Calculated properties

r2SCAN ΔSCF on r2SCAN+rVV10 geometries predicts that a surface Si atom (bonded to O and 2 C, and to C of the adsorbate; 1.4 Å below the adsorbate-free surface's top heavy atom) beside reacted 3-hexyne (turned into C7H13 (with CH3 from the slab, on Si)) on SiO2(101) (α-cristobalite, OSiMe3: 2.4 nm⁻², OH: 2.4 nm⁻²) (coverage 0.61 × 10¹⁴ cm⁻²) (remark: its lab check passed, but had no case like this; one of several forms of this termination; other products may be lower) has a core-level Si 2p3/2 binding energy (from the vacuum level of the adsorbate-free surface, calibrated to one measured line) of 105.41 eV, a core-level Si 2p3/2 binding-energy shift (relative to the substrate's own line) of -2.43 eV, an initial-state part of the Si 2p3/2 shift (relative to the substrate's own line) of -1.87 eV and a final-state (screening) part of the Si 2p3/2 shift (relative to the substrate's own line) of -0.56 eV. PBE0-D3(BJ)//ωB97X-D3(BJ) gives the gas-phase dissociative electron attachment e⁻ + Ge(allyl)Me3 → GeMe3⁻ + allyl (remark: not checked against measurements) a thermochemical threshold energy at 0 K of 1.56 eV. HSE06 on r2SCAN geometries gives a Ga atom (bonded to 5 O; 3.45 Å from the defect) at an O vacancy (charge 0; the missing O was bonded to 3 In and 1 Zn; nearest metals Zn at 1.7 Å, In at 1.8 Å, In at 2.6 Å, In at 3.1 Å and In at 3.3 Å) in amorphous InGaZnO4 (cooled at 3 K/ps) (remark: such values missed their lab check; a learned potential made the glass) a quadrupole coupling C_Q of ⁷¹Ga of 17.9 MHz. HSE06 on r2SCAN geometries gives an O atom (bonded to 2 In and 2 Zn; 3.54 Å from the defect) at an O vacancy holding one H (charge +1; as H on metal; the missing O was bonded to 1 In and 3 Zn; nearest metals Zn at 1.9 Å, Zn at 1.9 Å, Zn at 2.5 Å, In at 2.7 Å and In at 3.3 Å) in In-Zn-O in the amorphous phase (In:Zn at. ratio 1:3) (remark: such values missed their lab check; a learned potential made the glass; the structure isn't a minimum in HSE06) a quadrupole coupling C_Q of ¹⁷O of -1.12 MHz. HSE06 ΔSCF on r2SCAN geometries gives an O atom (of a hydroxyl; neighbours Zn at 2.02 Å (which has 4 O), Zn at 2.04 Å (4 O), Zn at 2.20 Å (5 O); H at 0.972 Å; 0.97 Å from the defect) at interstitial H (charge +1; as a hydroxyl; nearest metals Zn at 2.4 Å, Zn at 2.4 Å, Zn at 2.6 Å, Zn at 2.7 Å and Zn at 2.7 Å) in In-Zn-O in the amorphous phase (In:Zn at. ratio 1:5) (remark: a learned potential made the glass; without the cell's charged background, about 0.2 eV higher per unit of positive charge) a core-level O 1s binding-energy shift (relative to its element's mean in the defect-free film) of 1.91 eV. ωB97M-V//ωB97X-D3(BJ) predicts that the gas-phase dissociation ZrCl4(OMe2)⁺ → ZrCl4⁺ + Me2O (remark: not checked against measurements) has a dissociation energy at 0 K of 2.25 eV. rev-vdW-DF2//r2SCAN+rVV10 gives the reaction Si-H* + Zr(NMe2)4 → Si-Zr(NMe2)3* + HNMe2 (ligand exchange on a hydrogen-ended surface) on dimerized Si0.5Ge0.5(100)-2×1 with one H adsorbed at each end of every dimer (1.22 nm² slab cell) (remark: not checked against measurements; a lower path may exist; one random arrangement of the alloy) an activation barrier (from the adsorbed state) of 0.44 eV, a transition-state energy (relative to the separated reactants) of -0.18 eV, a reverse barrier (from the adsorbed products) of 0.34 eV and an overall barrier (largest rise from any state to a later one, desorption included) of 0.44 eV. RPBE at r2SCAN's lattice predicts that a substitutional C impurity at the O site adjacent to a substitutional N impurity at the O site in hafnium zirconate (HfZrO4) [Pc] (polar orthorhombic phase, alternating Hf and Zr (001) planes, +1 charge state, 4-fold coordinated O site, C1 symmetry) has a bond length C-N (at the defect) of 1.325 Å. DD-PBE0 + transition-state theory with r2SCAN prefactors predicts that an O vacancy in amorphous In-Ga-Zn oxide (In:Ga:Zn = 1:3:2) (168-atom sample no. 8) (remark: a learned potential made the glass; not checked against measurements) has an activation energy of the defect's diffusivity (charge +2, 100 to 400 °C) of 1.59 eV and a log10 of the diffusivity's Arrhenius prefactor in cm²/s (charge +2, 100 to 400 °C) of -0.9. HSE06 on r2SCAN geometries predicts that an O atom (bonded to 2 In, 1 Ga and 1 Zn; 2.87 Å from the defect) at interstitial H (charge -1; as a hydroxyl; nearest metals Ga at 2.3 Å, Zn at 2.4 Å, Zn at 2.5 Å, Zn at 2.5 Å and In at 3.1 Å) in non-crystalline In–Ga–Zn oxide with [In]:[Ga]:[Zn] = 1:1:2 (remark: such values missed their lab check; a learned potential made the glass; it may ionize in a larger cell; metals trap two of the electrons, and in HSE06 such forms are almost never as stable as charge +1) has a quadrupole coupling C_Q of ¹⁷O of 1.75 MHz. PBEsol ΔSCF on r2SCAN+rVV10 geometries gives an N atom (bonded to 2 C) of gaseous 1,2,4-triazole (isolated-molecule calculation) a core-level N 1s binding energy (from the vacuum level, calibrated to one measured line) of 405.11 eV and a core-level N 1s binding-energy shift (relative to N bonded to 3 H in gaseous NH3) of -0.41 eV. LDA on r2SCAN geometries gives the (10-10) inversion domain boundary with the IDB* structure in zinc(II) oxide (ZnO) [P6_3mc] (compressed by 3% perpendicular to the plane, with the work term for that constant stress included) (remark: not checked against measurements) a fault energy of 231 mJ/m².